Calculated properties

delafossite copper aluminum oxide (R-3m, #166), +3% [1-100] uniaxial strain, lateral dimensions fixed / HSE / mean nearest-neighbor separation: 1.881 angstrom / min. O–1NN distance: 1.871 angstrom / first-shell O bond distance (max.): 1.950 angstrom
Bi4Te4SeS (P2/m, #10), -2.25% [010] uniaxial strain, lateral dimensions fixed / HSE06+D3 / mean nearest-neighbor separation: 3.005 angstrom / min. Bi–1NN distance: 2.987 angstrom / first-shell Bi bond distance (max.): 3.052 angstrom
V2Zr2Se7Te (Pm, #6), same cell size and shape as Hf2Zr2Se7Te / r²SCAN+D3(BJ) / mean nearest-neighbor separation: 2.614 angstrom / mean distance between the vanadium site and the 6 closest atoms: 2.617 angstrom
ScGaAl2O6 (P-3m1, #164), +3% [0001] uniaxial strain, lateral dimensions fixed / r²SCAN / mean nearest-neighbor separation: 1.925 angstrom / min. O–1NN distance: 1.813 angstrom / first-shell O bond distance (max.): 2.120 angstrom
Co2Ir6Ni (Fmmm, #69), same cell size and shape as Co2Pt6Ni / r²SCAN / mean nearest-neighbor separation: 2.685 angstrom / mean distance between the iridium site and the 12 closest atoms: 2.708 angstrom
Cu2CdGeTe4 (I-4, #82), -4.5% (001) biaxial strain, out-of-plane dimension fixed / r²SCAN / mean nearest-neighbor separation: 2.533 angstrom / min. Te–1NN distance: 2.489 angstrom / first-shell Te bond distance (max.): 2.728 angstrom
Hg3HfSe2Br6 (P2_1/c, #14), +1.12% [100]/[010] shear strain / HSE / mean nearest-neighbor separation: 2.573 angstrom / min. Se–1NN distance: 2.528 angstrom / first-shell Se bond distance (max.): 2.552 angstrom
Nb4Ni3 (P6/mmm, #191), same cell size and shape as Nb4Au3 / r²SCAN / mean nearest-neighbor separation: 2.702 angstrom / mean distance between the nickel site and the 12 closest atoms: 2.865 angstrom
Be3CdHg3S7 (R3m), +1% uniaxial strain along [0001], other dimensions held / r²SCAN / mean nearest-neighbor separation: 2.275 angstrom / min. Hg–1NN distance: 2.470 angstrom / first-shell Hg bond distance (max.): 2.555 angstrom
Sn2SSe (P4/mmm, #123), same cell size and shape as Pb2SSe / r²SCAN / mean nearest-neighbor separation: 3.038 angstrom / mean distance between the tin site and the 6 closest atoms: 3.040 angstrom
Cd2SnS3 (Pmmn, #59), same cell size and shape as Pb2SnS3 / r²SCAN / mean nearest-neighbor separation: 2.648 angstrom / mean distance between the cadmium site and the 6 closest atoms: 2.957 angstrom
Zr2Al3Ni (R-3m, #166), same cell size and shape as Zr2Fe3Ni / r²SCAN / mean nearest-neighbor separation: 2.627 angstrom / mean distance between the aluminum site and the 6 closest atoms: 2.491 angstrom
HfZrTaS6 (P3m1), on the lattice of HfZrTaSe6 / r²SCAN+D3(BJ) / mean nearest-neighbor separation: 2.551 angstrom / mean distance between the sulfur site and the 3 closest atoms: 2.551 angstrom
AgCd (Pm-3m, #221), +2.25% (001) biaxial strain, out-of-plane dimension fixed / r²SCAN / mean nearest-neighbor separation: 2.944 angstrom / min. Cd–1NN distance: 2.944 angstrom / first-shell Cd bond distance (max.): 2.944 angstrom
Zr2IrCo (R-3m, #166), same cell size and shape as Ti2IrCo / GGA-PBEsol / mean nearest-neighbor separation: 2.617 angstrom / mean distance between the zirconium site and the 8 closest atoms: 2.618 angstrom
Sc2Pt2Al (Immm), on the lattice of Sc2Co2Al / r²SCAN / mean nearest-neighbor separation: 2.504 angstrom / mean distance between the platinum site and the 10 closest atoms: 2.647 angstrom